## Mg<sub>2</sub>VI<sub>6</sub> (#12), temperature: 300
r2SCAN+U+rVV10 results
remark: without scattering by spins
phonon thermal conductivity at 300 K in the direction of best heat conduction, from r2SCAN+U with van der Waals interactions: 4.5 W m⁻¹ K⁻¹
average κ<sub>L</sub> at 300 K without isotope scattering (r2SCAN+U, phonon BTE): 2.92 W m⁻¹ K⁻¹
κ<sub>ph</sub>,a (300 K, r2SCAN+U BTE): 1.94 W m⁻¹ K⁻¹
b-axis lattice thermal conductivity κ<sub>l</sub> at T = 300 K from Boltzmann transport theory at the r²SCAN+U level: 4.46 W m⁻¹ K⁻¹
phonon thermal conductivity in the c direction at 300 K from the BTE with r2SCAN+U force constants: 1.60 W m⁻¹ K⁻¹

## PrCu₄Al (Cmmm), (100) surface
r2SCAN meta-GGA results
work function: 3.82 eV

## TiNiP2 (P63/mmc)
r2SCAN meta-GGA results
elastic shear modulus: 76 GPa
Young's modulus E: 198 GPa

## ordered Ge<sub>0.5</sub>Si<sub>0.5</sub>S<sub>2</sub> (#82)
r2SCAN meta-GGA results
ρ: 2.72 g/cm3
E<sub>compound</sub> − E<sub>competing</sub> phases: 8 meV atom⁻¹
atomisation energy per atom: 3.95 eV per atom

## rock-salt GaN
r2SCAN meta-GGA results
κ<sub>L</sub> along the highest-κ direction at 300 K (r2SCAN, BTE): 10.84 W m⁻¹ K⁻¹
fraction of bulk lattice thermal conductivity retained at a grain size of 50 nm at 300 K (r2SCAN): 59.3 %

## Th<sub>2</sub>N<sub>2</sub>Te (0 0 1) (#139)
r2SCAN meta-GGA results
E<sub>surf</sub>: 0.71 J m⁻²

## Fe<sub>3</sub>Co<sub>7</sub> (#12)
r2SCAN meta-GGA results
magnetic moment per atom: 2.20 μB per atom

## K<sub>3</sub>Ag<sub>9</sub>Sb<sub>4</sub>S<sub>12</sub> (0 0 1) (#82)
r2SCAN meta-GGA results
E<sub>surf</sub>: 0.26 J m⁻²